Computed values

formula & space group & functional & average volume per atom [A^3/atom] \\
\hline
Ba2SrZrAl2O9 & P-3m1 & MACE-MPA-0 (machine-learned potential) & 12.9 \\